With harmonic transition-state theory on RPBE//rev-vdW-DF2, we obtain for the reaction Ir(CH2CHCH2)(CO)3* → Ir(CH2CCH2)(CO)3* + H* on Ir(211) precovered with 5.5 H per nm² (1.82 nm² cell) (remark: an adsorbed state may be short-lived; it may split as it lands; may be too fast, as any rise to the separated fragments isn't counted) a log10 of the forward rate constant in s⁻¹ (200 °C) of 5.6, a log10 of the forward rate constant in s⁻¹ (300 °C) of 6.7 and a log10 of the forward rate constant in s⁻¹ (400 °C) of 7.5. With r2SCAN, we obtain for an O atom (bonded to 3 In and 1 Zn; 3.53 Å from the defect) at an O vacancy with one H 2.7 Å away (charge -1; as H on metal; the missing O was bonded to 1 In, 1 Ga and 1 Zn; the metals nearest to the vacant site are Ga at 1.6 Å, Zn at 1.7 Å, In at 2.3 Å, Zn at 3.2 Å and Zn at 3.7 Å) in amorphous 5:1:6 indium-gallium-zinc oxide (remark: not checked against measurements; a learned potential made the glass; it may ionize in a larger cell; metals trap two of the electrons, and in HSE06 such forms are almost never as stable as charge +1; without the cell's charged background, about 0.2 eV higher per unit of positive charge; with the core hole its sign may differ) an initial-state O 1s binding-energy shift (relative to its element's mean in the defect-free film) of -0.39 eV and an initial-state O 1s binding-energy shift (relative to the same atom without the defect) of -0.09 eV. With LAK on r2SCAN geometries, we obtain for an O atom (bonded to 4 Zn at 1.93 to 2.00 Å) in amorphous InZnO_x (In/Zn = 1/2) (quenched structure 3, no defects) (remark: such values missed their lab check; a learned potential made the glass; the sign means little, as η is near 1) a quadrupole coupling C_Q of ¹⁷O of 1.90 MHz. Calculations on a neutral S atom on N's site in clean (2×2)-reconstructed InN(0001) with indium adatoms (A = 1.30 nm² per surface cell) with r2SCAN+rVV10 (remark: this method missed its lab check; the polar slab has an unscreened field) yield a segregation energy from the sixth atomic layer to the second atomic layer (negative if favourable) of -1.15 eV and a segregation energy from the sixth atomic layer to the fourth atomic layer (negative if favourable) of -0.30 eV. With HSE06, we obtain for an iridium dopant on an aluminum site (IrAl) in alpha-Al2O3 (charge -2, spin 1, about C3 symmetry, nucleus: Al with 6 O at 1.91 to 1.93 Å, 2.7 Å from the atom with the most spin) (remark: this charge is never the stable one) a quadrupole coupling eQVzz/h of ²⁷Al of 1.76 MHz, a field-gradient asymmetry η of 0.00, a net spin on the atom (in its Voronoi cell) of -0.004 electrons, a net s spin on the atom (in its PAW sphere) of -0.001 electrons, a net p spin on the atom (in its PAW sphere) of -0.002 electrons and a net d spin on the atom (in its PAW sphere) of -0.001 electrons. Calculations on a single Sn adatom on bare TiC(100) with transition-state theory on RPBE with r2SCAN+rVV10's prefactor (remark: the same calculation in r2SCAN+rVV10 missed its lab check on barriers; only a scale, as the barrier is under 3 kT) yield a rate per path of hopping in the easiest direction (100 °C) of 1.4e+11 s⁻¹, a rate per path of hopping in the easiest direction (250 °C) of 2.9e+11 s⁻¹ and a rate per path of hopping in the easiest direction (400 °C) of 4.4e+11 s⁻¹. Calculations on InN (space group P63mc) with 2.78% Te occupancy of the N sites (8.9×10²⁰ Te atoms per cm³) (regularly spaced neutral dopants, constrained to the pristine r2SCAN cell, no SO coupling) with TASK on r2SCAN geometries (remark: the same calculation in HSE06 missed its lab check) yield a calculated change in the band gap (undoped host with as many electrons in jellium) of -0.047 eV, a rise of the absorption edge (undoped host with as many electrons in jellium) of 1.662 eV, an optical effective mass (undoped host with as many electrons in jellium) of 0.391 m_e and a unscreened plasma energy (undoped host with as many electrons in jellium) of 1.77 eV. Calculations on Rh_i in amorphous SnO2 (in charge state +3, mean value across supercells) with r2SCAN+rVV10 on r2SCAN geometries (remark: not checked against measurements; a learned potential made the glass; charge or spin leaves the guest in some cells) yield a barrier to migrate 10 Å from its lowest site of 4.27 eV.